cubic boron nitride, Sb substituting for B, q = +2 by r2SCAN -> isotropic on-site force constant of Sb 55.3 eV/Å²
amorphous-Al2O3/ZnO(11-20) stack, O atom (bonded to 3 Al at 1.78 to 1.84 Å; 5.0 Å into the amorphous Al2O3 from the interface) in a stack by PBEsol ΔSCF on HSE06 geometries (remark: atoms' shifts narrowly missed their lab check; one small model of the interface; includes this model's interface dipole) -> O 1s binding energy shift relative to the average inside the ZnO layer 0.03 eV, initial-state component of the oxygen 1s chemical shift from the mean peak position inside the ZnO -1.30 eV, final-state contribution to the O 1s core-level shift relative to the mean line inside the ZnO 1.33 eV
Ti(C2H5)I3 adsorbed on Al-terminated Al3Ti(110) by rev-vdW-DF2 (remark: this method missed its lab check) -> formation energy w.r.t. Ti(s) + CH4(g) + HI(g) + H2(g) -4.31 eV
free pair of neutral beryllium and rhodium atoms, state: lowest found, energy reference: free atoms by scalar-relativistic PBE0 (remark: not checked against measurements) -> interatomic potential energy U(r) at r = 0.125 Å 8311.1 eV, interatomic potential energy U(r) at r = 0.15 Å 6015.1 eV, interatomic potential energy U(r) at r = 0.2 Å 3538.1 eV, interatomic potential energy U(r) at r = 0.25 Å 2289.2 eV, interatomic potential energy U(r) at r = 0.3 Å 1530.2 eV, interatomic potential energy U(r) at r = 0.35 Å 1044.3 eV
Si–N bond-breaking reaction between H2SO4 and SiF3-N(SiH3)2 (silicon nitride in the cluster approximation) under aqueous conditions, 3 additional explicit water molecules, 1 M preassociated etchant, associative pathway by ωB97M-V/SMD//B3LYP-D4 (remark: this method missed its lab check) -> electronic energy ΔE of the prereaction complex referenced to the free reactants -26.6 kJ mol⁻¹, electronic energy change from the separated reactants to the first intermediate (adduct) -39.1 kJ mol⁻¹, electronic energy of the hydrogen-transfer transition state (TS2) referenced to the infinitely separated reactants -6.0 kJ mol⁻¹, electronic energy of the second intermediate (adduct) relative to the isolated reactants -26.2 kJ mol⁻¹, relative electronic energy of TS3 (H transfer, separated reactants set to zero) -24.4 kJ mol⁻¹, electronic energy ΔE of the third reaction intermediate (adduct) measured from the separated reactants -52.7 kJ mol⁻¹
bare SnO2 rutile (110), etch step CH3F(g) → CH3 (on 1 O) + F (on 1 Sn) (CH3F breaking its C-F bond), cell area 1.29 nm² by RPBE//r2SCAN+rVV10 (remark: not checked against measurements; sensitive to the slab's thickness) -> reactant adsorption energy (negative if bound) -0.17 eV, energy of the product state with respect to the non-interacting reactants -1.28 eV
antipolar orthorhombic (Pbca) HfO2 with Zr on 25% of the cation sites, stress-free, one quasi-random Hf24Zr8O64 cell by r2SCAN+rVV10 -> average effective coordination number of Zr 6.8, average length of bonds to Zr 2.147 Å, average effective coordination number of Hf 6.9, average length of bonds to Hf 2.135 Å, average effective coordination number of O 3.5, average length of bonds to O 2.136 Å
zinc-blende SiGe (F-43m), Hg on Si's site, an ordered alloy, in its lowest form at each charge by r2SCAN (remark: the spin is unsure; not checked against measurements) -> defect relaxation volume for q = 0 11.0 Å^3, strain derivative of the formation energy in charge state 0 under tensile biaxial strain in the (001) plane -75 meV/%, lowest slope of formation energy vs. tensile strain among defect orientations, uniaxial stress along [110], charge 0 -50 meV/%, strain sensitivity of the defect formation energy under [110] uniaxial tensile stress, signed maximum over orientations (q = 0) -23 meV/%